Simulation summary

With r2SCAN+rVV10, we obtain for cubic TlHg2PaCl6 in Fm-3m, cubic a minimum Pa–Cl interatomic distance of 2.55 Å, a minimum Tl–Cl interatomic distance of 3.10 Å and a minimum Hg–Cl interatomic distance of 4.00 Å.
With r²SCAN, we obtain for Y12Ni6P in Im-3 a shortest Ni–Ni distance of 2.40 Å, a minimum Y–Ni interatomic distance of 2.62 Å and a minimum Y–P interatomic distance of 3.44 Å.
With r2SCAN+U, we obtain for orthorhombic KMnF3 in Pnma, orthorhombic a minimum Mn–F interatomic distance of 2.10 Å and a minimum K–F interatomic distance of 2.73 Å.
With r2SCAN+rVV10, we obtain for cubic Fr2AgScBr6 in Fm-3m, cubic a minimum Sc–Br interatomic distance of 2.65 Å, a minimum Ag–Br interatomic distance of 2.83 Å and a minimum Fr–Br interatomic distance of 3.88 Å.
With r²SCAN, we obtain for Fe4Zn3 in I4/mmm a shortest Fe–Fe distance of 2.43 Å and a minimum Fe–Zn interatomic distance of 2.59 Å.
Calculations on monoclinic Na3Nd2DyTe6 in C2/m, monoclinic with r2SCAN+rVV10 yield a minimum Dy–Te interatomic distance of 3.09 Å, a minimum Nd–Te interatomic distance of 3.16 Å and a minimum Na–Te interatomic distance of 3.20 Å.
Calculations on tetragonal La2PdPt3Si4 in P-4m2, tetragonal with r²SCAN yield a minimum Pt–Si interatomic distance of 2.46 Å, a minimum Pd–Si interatomic distance of 2.50 Å and a minimum La–Si interatomic distance of 3.23 Å.
With r²SCAN, we obtain for Li5Rh3O8 in P-1 a minimum Rh–O interatomic distance of 1.99 Å and a minimum Li–O interatomic distance of 2.05 Å.
With r2SCAN+rVV10, we obtain for monoclinic C18H14F6N2 in P21/c, monoclinic a minimum C–H interatomic distance of 1.08 Å, a minimum C–N interatomic distance of 1.28 Å, a minimum C–F interatomic distance of 1.35 Å and a shortest C–C distance of 1.39 Å.
Calculations on NpPu4O10 in I4/m with r²SCAN yield a minimum Pu–O interatomic distance of 2.33 Å and a minimum Np–O interatomic distance of 2.34 Å.
With r²SCAN, we obtain for Ca2Pd3As3 in Immm a minimum Pd–As interatomic distance of 2.42 Å, a shortest As–As distance of 2.47 Å, a minimum Ca–As interatomic distance of 3.15 Å and a minimum Ca–Pd interatomic distance of 3.15 Å.
With r²SCAN, we obtain for tetragonal Ba2PdGa7 in P-4m2, tetragonal a shortest Ga–Ga distance of 2.60 Å, a minimum Pd–Ga interatomic distance of 2.60 Å and a minimum Ba–Ga interatomic distance of 3.46 Å.
Calculations on monoclinic NiPt2F8 in C2/m, monoclinic with r2SCAN+U yield a minimum Pt–F interatomic distance of 1.95 Å and a minimum Ni–F interatomic distance of 1.96 Å.
With r²SCAN, we obtain for monoclinic Ra2SrPaO6 in C2/m, monoclinic a minimum Pa–O interatomic distance of 2.15 Å, a minimum Sr–O interatomic distance of 2.45 Å and a minimum Ra–O interatomic distance of 2.79 Å.
With r2SCAN+rVV10, we obtain for Tl2BaNbCl8 in P2/m a minimum Nb–Cl interatomic distance of 2.34 Å, a minimum Tl–Cl interatomic distance of 3.01 Å and a minimum Ba–Cl interatomic distance of 3.07 Å.
Calculations on Sr2Sc2Bi2P in I4/mmm with r2SCAN+rVV10 yield a minimum Sc–P interatomic distance of 2.48 Å, a minimum Sr–P interatomic distance of 2.94 Å and a minimum Sc–Bi interatomic distance of 3.27 Å.
Calculations on Y4IrSi3 in Pmm2 with r²SCAN yield a minimum Ir–Si interatomic distance of 2.46 Å, a shortest Si–Si distance of 2.46 Å, a minimum Y–Ir interatomic distance of 2.95 Å and a minimum Y–Si interatomic distance of 2.96 Å.
Calculations on Ca2SnS4 in Ama2 with r2SCAN+rVV10 yield a minimum Sn–S interatomic distance of 2.38 Å and a minimum Ca–S interatomic distance of 2.73 Å.
With r2SCAN+U, we obtain for monoclinic Cs4UBr7 in C2/m, monoclinic a minimum U–Br interatomic distance of 2.88 Å and a minimum Cs–Br interatomic distance of 3.52 Å.
With r2SCAN+U, we obtain for CuCo2(AsO4)2 in P-1 a minimum As–O interatomic distance of 1.67 Å, a minimum Cu–O interatomic distance of 1.91 Å and a minimum Co–O interatomic distance of 2.00 Å.
With r2SCAN+U+rVV10, we obtain for monoclinic V3SeCl7 in Cm, monoclinic a minimum V–Cl interatomic distance of 2.37 Å and a minimum V–Se interatomic distance of 2.46 Å.
Calculations on cubic Ac2ZnCoO6 in Fm-3m, cubic with r2SCAN+U yield a minimum Co–O interatomic distance of 1.89 Å, a minimum Zn–O interatomic distance of 2.03 Å and a minimum Ac–O interatomic distance of 2.77 Å.
With r2SCAN+rVV10, we obtain for orthorhombic CsLa2CuSe3S in Cmcm, orthorhombic a minimum Cu–S interatomic distance of 2.43 Å, a minimum Cu–Se interatomic distance of 2.46 Å, a minimum La–S interatomic distance of 2.81 Å, a minimum La–Se interatomic distance of 2.96 Å and a minimum Cs–S interatomic distance of 3.47 Å.
With r2SCAN+rVV10, we obtain for Mg4SiTe6 in Cc a minimum Si–Te interatomic distance of 2.47 Å and a minimum Mg–Te interatomic distance of 2.81 Å.